Calculated properties

The (110) surface of Ni3CuAl2 (P4/mmm) (8.2 Å film) was studied in r²SCAN, where its vacuum work function equals 4.81 eV.

The (100) surface of Y2Cu2O5 (C2/m) (5.7 Å film) was studied in r2SCAN+D3(BJ), where its vacuum work function equals 4.96 eV.